crystal; symmetry; case; method; remark; result
(0001) face of SiC (4H polytype) bearing one OH per uppermost Si atom; -; "C atom (in CHF2; bonded to H and 2 F, and to O of the surface) of reacted CF2 (turned into CHF2 (with H from the slab, on O)), coverage 1.02 per nm²"; PBEsol ΔSCF on r2SCAN+rVV10 geometries; "an idealized termination; other products may be lower"; "C 1s BE (vs. E_vac of the adsorbate-free surface, one-point calibration to experiment) 295.52 eV; carbon 1s core-electron binding energy shift (ΔCEBE) from the same level in the substrate 7.65 eV"
Zr monomer on Ir(100); -; -; transition-state theory on PBEsol with r2SCAN+rVV10's prefactor; the same calculation in r2SCAN+rVV10 missed its lab check on barriers; "k_hop per path along the easiest direction (T = 25 °C) 1.1e-06 s⁻¹; k_hop per path along the easiest direction (T = 100 °C) 0.0053 s⁻¹; k_hop per path along the easiest direction (T = 250 °C) 86 s⁻¹; k_hop per path along the easiest direction (T = 400 °C) 19000 s⁻¹"
vacancy-compensated Lu-doped Pca2₁ HfO2, Lu on 6.25% of cation sites and vacancies on 1.56% of O sites; -; (001) film at -2% biaxial strain, one quasi-random Hf30Lu2O63 cell; r2SCAN+rVV10; -; "volume per cation 32.48 Å³; mean anion polar displacement (fluorite reference) 0.285 angstrom; average in-plane stress (positive = tensile, negative = compressive) -10.1 GPa"
reaction Co(CH2CHCH2)(CO)3(g) + 2 SiH2Cl2(g) → CoSi2(s) + 3/2 C2H2(g) + 3 CO(g) + H2(g) + 4 HCl(g); -; -; optB88-vdW//rev-vdW-DF2; this method missed its lab check, putting depositions too far uphill; "ZPE-uncorrected reaction energy (electronic energies only) 7.63 eV; Gibbs free energy change at 200 °C for gaseous reactants and products each at 1 bar 2.94 eV; Gibbs free energy change at 300 °C for gaseous reactants and products each at 1 bar 2.09 eV; Gibbs free energy change at 400 °C for gaseous reactants and products each at 1 bar 1.22 eV"
monoclinic HfO2; -; defect pair of a substitutional indium impurity at the hafnium site and a substitutional silicon impurity at the hafnium site, charge 0, spin 1/2, about C1 symmetry, nucleus: O with 1 O at 2.10 Å and 3 Hf at 2.10 to 2.16 Å, 2.1 Å from the atom with the most spin; DD-PBE0 on HSE06 geometries; a lower, rearranged state exists; "isotropic ¹⁷O hyperfine constant A_iso -74.5 MHz; anisotropic part b of the ¹⁷O hyperfine interaction (A∥ = a_iso + 2b) -75.4 MHz; C_Q(¹⁷O) -6.08 MHz; integrated spin magnetization in the atom's Voronoi volume 0.455 electrons"
N(CH3)2 ligand loss, Al(N(CH3)2)2(C5H4Et)(ads) → Al(N(CH3)2)(C5H4Et)(ads) + N(CH3)2(ads), on the Al-terminated NiAl(100) surface; -; -; harmonic transition-state theory on optB88-vdW//rev-vdW-DF2; the same calculation in rev-vdW-DF2 missed its lab check on barriers; log10 of the reactive sticking probability at 300 °C 0.0
cyclo[CH2CH2CH2CH2CHCH](ads) on RuAl(110), Al/Ru-terminated; -; -; detailed balance with unit sticking on optB88-vdW//rev-vdW-DF2; the same calculation in rev-vdW-DF2 missed its lab check on binding energies; "common logarithm of the desorption rate coefficient k_des in s⁻¹ at 200 °C 3.9; common logarithm of the desorption rate coefficient k_des in s⁻¹ at 300 °C 6.2; common logarithm of the desorption rate coefficient k_des in s⁻¹ at 400 °C 7.7"
non-crystalline In-Ga oxide of metal composition In:Ga = 1:2; -; "O atom (bonded to 1 In and 2 Ga; 3.33 Å from the defect) at an O vacancy (charge 0; the missing O was bonded to 2 In and 1 Ga; nearest metals In at 1.8 Å, Ga at 1.8 Å, In at 2.5 Å, Ga at 3.6 Å and Ga at 3.6 Å)"; LAK on r2SCAN geometries; "such values missed their lab check; a learned potential made the glass"; ¹⁷O quadrupolar coupling constant C_Q 4.71 MHz
the reaction Ti(N(CH3)2)3Cp(g) + 2 SiH4(g) → TiSi2(s) + CpH(g) + 3 CH3NCH2(g) + 5 H2(g); -; -; RPBE//rev-vdW-DF2; this method missed its lab check, putting depositions too far uphill; "ZPE-uncorrected reaction energy (electronic energies only) 3.06 eV; Gibbs free energy change at 200 °C for gaseous reactants and products each at 1 bar -1.38 eV; Gibbs free energy change at 300 °C for gaseous reactants and products each at 1 bar -2.18 eV; Gibbs free energy change at 400 °C for gaseous reactants and products each at 1 bar -2.99 eV"
an extra Hf atom in amorphous Ta4N; -; relaxed from the largest voids, mean over sites; PBEsol on r2SCAN geometries; "not checked against measurements; a learned potential made the glass"; solution energy relative to bulk Hf -0.02 eV
a-SiO2 (1.4 free OH nm⁻²); -; "etch step (*O)2Si(OH)2 + H2O(g) + H2O(g) → (*O)Si(OH)3 + *OH + H2O(g) (H2O breaking the Si-O back bond, with a second H2O as the proton's relay; once the site has reacted with 1 H2O), at the Si that starts bonded to O at 1.61, O at 1.62, O at 1.63 and O at 1.63 Å, whose 1.63 Å bond breaks, 1.45 nm² cell"; rev-vdW-DF2//r2SCAN+rVV10; "not checked against measurements; a better way to the gas may need less; one patch of a glass that a learned potential made; one site of one small amorphous model; the surface is metastable, as it has a lower form"; E_des of the gaseous product 0.45 eV
Al at the Mo/TaN coincidence phase boundary, (110) plane of Mo against the N-terminated (0001) plane of WC-type TaN; -; most stable site, one solute atom per 1.05 nm², matched at 15:14 surface cells, rotated by 0.4°, TaN strained by 1.4% and -0.7%; r²SCAN; an idealized interface, with no sites tried inside the TaN; "d_min(Al-Mo) at the Al solute 2.69 angstrom; atoms-in-molecules (AIM) charge of the Al solute atom 1.04 e; local magnetic moment of the Al solute from Hirshfeld analysis 0.00 μ_B; Voronoi volume of the Al solute 16.2 Å³"
clean adatom-covered Ge(111)-(2×2) surface; -; "reaction SiH2Br2(g) → SiH2Br* + Br* (dissociative adsorption; SiH2Br goes to the Ge rest atom and Br to the Ge adatom) at an adatom and the nearest rest atom (bare Ge and bare Ge), 1.66 nm² cell"; HSE06-D3(BJ)//r2SCAN+rVV10; r2SCAN+rVV10 missed its lab check on barriers; "activation barrier relative to the adsorbed state 0.30 eV; saddle-point energy relative to the separated reactants -0.38 eV; reverse activation energy 1.23 eV; energetic span δE, max(E_j − E_i) with state j after state i 0.30 eV"
non-crystalline Ga-Zn oxide of metal composition Ga:Zn = 1:1; -; "O atom (bonded to 1 Ga and 2 Zn; 3.78 Å from the defect) at interstitial H (charge +1; as a hydroxyl; nearest metals Zn at 2.2 Å, Zn at 2.5 Å, Ga at 2.7 Å, Zn at 2.7 Å and Ga at 2.8 Å)"; r²SCAN; "such values missed their lab check; a learned potential made the glass; includes a lasting rearrangement of the glass; the sign means little, as η is near 1"; "¹⁷O quadrupolar coupling constant C_Q -4.82 MHz; quadrupolar asymmetry parameter η_Q 0.99"
GeO2 film on the Ge(001) substrate; -; "O atom (bonded to 3 Ge at 1.84 to 2.00 Å; 5.1 Å from the defect's centre; 1.9 Å into the amorphous GeO2 from the interface) at an O vacancy (charge 0; 4.9 Å into the amorphous GeO2 from the interface) in a stack"; HSE06 ΔSCF; "atoms' shifts narrowly missed their lab check; one small model of the interface; atoms move off their sites; not converged with the cell's size"; O 1s binding energy shift with respect to the same atom without the defect 1.54 eV
Ca and Ge co-doped wurtzite GaN (12.5% and 12.5% of cation sites, respectively); -; stress-free, one quasi-random Ga36Ca6Ge6N48 cell, uniform polarization reversal through the layered hexagonal structure; r2SCAN+rVV10; -; "volume per cation site (TS) 23.14 Å³; axial ratio c/a at the transition state 1.363; calculated electronic band gap (at the transition state) 1.31 eV"
amorphous In2O3; -; "In atom (with a share of the trapped electrons; neighbours O at 2.21, 2.22, 2.24, 2.29 and 2.49 Å; nearest metal In at 2.99 Å; 1.98 Å from the defect) at an O vacancy with one H 2.5 Å away (charge -1; as H on metal; the missing O was bonded to 3 In; the metals nearest to the vacant site are In at 1.7 Å, In at 2.0 Å, In at 2.5 Å, In at 3.3 Å and In at 4.0 Å)"; LAK ΔSCF on r2SCAN geometries; "not checked against measurements; a learned potential made the glass; it may ionize in a larger cell; metals trap two of the electrons, and in HSE06 such forms are almost never as stable as charge +1; without the cell's charged background, about 0.2 eV higher per unit of positive charge"; In 3d BE shift vs. mean In BE of the defect-free film -0.16 eV
Ti monomer on Pt(100); -; -; r2SCAN+rVV10; "this method missed its lab check on metal adatoms; the adatom is metastable, as it's lower once it enters or rearranges the surface"; adatom adsorption energy E_ads (gas-phase atom as zero, negative if bound) -7.767 eV
amorphous In-Ga-Zn-O (In:Ga:Zn = 1:4:1); -; "Ga atom (bonded to 5 O; 2.74 Å from the defect) at interstitial H (charge -1; as a hydroxyl; nearest metals Ga at 2.3 Å, Ga at 2.5 Å, Ga at 2.5 Å, Ga at 2.6 Å and Ga at 2.7 Å)"; r²SCAN; "not checked against measurements; a learned potential made the glass; it may ionize in a larger cell; metals trap two of the electrons, and in HSE06 such forms are almost never as stable as charge +1; without the cell's charged background, about 0.2 eV higher per unit of positive charge; with the core hole its sign may differ"; "Ga 1s binding energy shift in the initial-state approximation, relative to the Ga mean in the pristine film 0.24 eV; initial-state Ga 1s core-level shift (CLS) from the same atom's binding energy in the pristine structure 0.01 eV"
a shorted capacitor of wurtzite Al0.67Sc0.33N (0001) between Al(111) electrodes; -; 8 cation planes thick, ordered alloy with zigzag chains of the rarer cation, fcc Al strained to fit the film, abrupt single-domain model, polarized from bottom to top, with one N vacancy in the layer of cation plane 7 from the bottom, one per 55 Å², neutral cell, planes counted from the interface that the polarization points away from; r2SCAN+rVV10; "not checked against measurements; an electrode reconstructed"; "average atoms-in-molecules (AIM) charge per cation in cation layer 7 1.98 e; average atoms-in-molecules (AIM) charge per cation in cation layer 8 2.01 e"
ZrSi2; Cmcm, No. 63; antimony interstitial defect; RPBE on r2SCAN geometries; "not checked against measurements; it pushes an atom of Si off its site"; solution energy of Sb relative to bulk Sb 4.08 eV
monoclinic As2Se3; -; lithium interstitial defect; DD-RSH-CAM; this charge state isn't settled; d_min(Li–As), q = -1 2.53 angstrom
gaseous Rh(NH2)(chd); -; name: amido(1,3-cyclohexadiene)rhodium; binary-encounter-Bethe (BEB) theory on G0W0 levels//ωB97X-D3(BJ); not checked against measurements; "σ_ion (total, electron impact, 8 eV) 0.0991 Å²; σ_ion (total, electron impact, 10 eV) 1.29 Å²; σ_ion (total, electron impact, 12 eV) 2.95 Å²; σ_ion (total, electron impact, 15 eV) 6.10 Å²; σ_ion (total, electron impact, 20 eV) 11.7 Å²; σ_ion (total, electron impact, 30 eV) 19.3 Å²"
3-atom gold nucleus on the surface of monolayer MoSe2; -; lowest heaped or upright form; r2SCAN+rVV10; -; "shortest Au-Au internuclear distance in the cluster 2.55 angstrom; closest contact with a surface Se atom 2.46 angstrom; total Bader charge of the cluster -0.14 e; Σm_Hirshfeld over the cluster atoms (spin only) 0.6 μ_B; binding energy of the cluster to the surface, relative to the free cluster in the same frozen geometry (positive if bound) 2.32 eV"
gas-phase abstraction Rh(EtCp)(chd) + Br → Rh(cyclo[C(CHCH3)CHCHCHCH])(chd) + HBr; -; chd: 1,3-cyclohexadiene; transition-state theory with Eckart tunneling on PW6B95-D3(BJ)//ωB97X-D3(BJ); "not checked against measurements; overstated, as the saddle lies below the reactants"; "log₁₀ of the rate coefficient in cm³ molecule⁻¹ s⁻¹ at 100 °C in the high-pressure limit -9.6; log₁₀ of the rate coefficient in cm³ molecule⁻¹ s⁻¹ at 200 °C in the high-pressure limit -9.6; log₁₀ of the rate coefficient in cm³ molecule⁻¹ s⁻¹ at 300 °C in the high-pressure limit -9.8; log₁₀ of the rate coefficient in cm³ molecule⁻¹ s⁻¹ at 400 °C in the high-pressure limit -10.0"
TiSi; Pnma, No. 62; iodine diffusing interstitially, at rest I takes a site of Si and pushes that atom out; r²SCAN; "not checked against measurements; the lowest interstitial has a host atom off its site, which may take a high barrier to reach; in the undisturbed crystal it would dissolve less, bind to vacancies much more strongly and perhaps move faster; the small cell strains the interstitial, raising its energy; the small cell strains the saddle, raising its energy"; "classical migration barrier in the [100] direction (no zero-point correction) 2.09 eV; E_m along [100] (with ZPE) 2.08 eV"
the gas-phase dissociation VO(OEt)3 → VO(OEt)2 + OEt; -; -; PBE0-D3(BJ)//ωB97X-D3(BJ); "not checked against measurements; a structure keeps a stray imaginary mode"; D_0 3.42 eV
sapphire (Al2O3); -; defect pair of a substitutional magnesium impurity at the aluminum site and a substitutional magnesium impurity at the aluminum site, charge 0, spin 1, about Ci symmetry, nucleus: Al with 6 O at 1.83 to 1.98 Å, 1.96 Å from the atom with the most spin, mean of 2 alike; DD-PBE0 on HSE06 geometries; -; "aluminum-27 nuclear quadrupole coupling eQV_zz/h 3.02 MHz; integrated spin magnetization in the atom's Voronoi volume -0.006 electrons"
an O dangling bond (backed by three Hf) with added H near the interface of amorphous HfO2 on monolayer WS2; -; 1.5 Å into the amorphous HfO2 from interface 2; HSE06+D3(BJ); one site in one model; total spin magnetisation in charge state 0 0.00 μ_B
Si-O bond breaking by the H3PO4/H3O⁺ pair in the water-solvated Si(CH3)2(OH)-OSi(OH)3 cluster model of a low-dielectric-constant organosilicate; -; 3 further explicit waters, etchant at 1 mol/L, its parts already together, associative path; r2SCAN-D4/SMD//B3LYP-D4; this method missed its lab check; "ΔG‡(25 °C, largest rise from reactants or any earlier minimum) 94.8 kJ mol⁻¹; decadic logarithm of the Eyring–Polanyi rate per bond in s⁻¹ at 25 °C with the pre-formed etchant complex at 1 mol dm⁻³ -3.8"
Hf0.5Zr0.5O2 (polar orthorhombic, No. 29) doped with Mg and Ta on 6.25% and 12.5% of the cation sites respectively; -; stress-free, one quasi-random Hf13Zr13Ta4Mg2O64 cell, uniform polarization reversal with oxygen crossing the cation planes, through Pbcm; r2SCAN+rVV10; -; "mean anion displacement relative to the cations 0.708 angstrom; path-averaged Z* per anion -2.03 e"
zinc blende AlN co-doped with 4.17% Li and 8.33% Si on the cation sites; -; stress-free, one quasi-random Al42Si4Li2N48 cell; r2SCAN+rVV10; -; "mean Bader charge on Al atoms 2.49 e; mean Bader charge on Li atoms 0.87 e; mean Bader charge on Si atoms 3.14 e; mean Bader charge on N atoms -2.48 e"